DFT results

ZnHg₅S₄Te₂ (space group P3m1, no. 156) | Stillinger-Weber (force field) (remark: without LO-TO splitting) | highest-frequency Γ mode without LO–TO splitting 432 cm-1
TiBaP₂ (space group Cmcm, no. 63) | MACE-MPA-0+D3(BJ) (machine-learned potential) (remark: without LO-TO splitting) | highest-frequency Γ mode without LO–TO splitting 383 cm-1
Ru₃AgNi (space group Cm, no. 8) | MACE-MPA-0 (machine-learned potential) (remark: without LO-TO splitting) | highest-frequency Γ mode without LO–TO splitting 194 cm-1
Zn₅Hg₂O₇ (space group I4̄m2, no. 119) | PBEsol (remark: without LO-TO splitting) | highest-frequency Γ mode without LO–TO splitting 514 cm-1
ordered W₀.₇₅Mo₀.₂₅SeTe (space group Cm, no. 8) | MACE-MPA-0+D3(BJ) (machine-learned potential) (remark: without LO-TO splitting) | highest-frequency Γ mode without LO–TO splitting 285 cm-1
ordered In₀.₅Sc₀.₅N (space group P3̄m1, no. 164) | PBEsol (remark: without LO-TO splitting) | highest-frequency Γ mode without LO–TO splitting 558 cm-1
AsSeBr (space group P6₃mc, no. 186) | rev-vdW-DF2 (remark: without LO-TO splitting) | highest-frequency Γ mode without LO–TO splitting 261 cm-1
C₄Cl₃CoO₄Sn (space group R3, no. 146) | r2SCAN+D3(BJ) (remark: without LO-TO splitting) | highest-frequency Γ mode without LO–TO splitting 2164 cm-1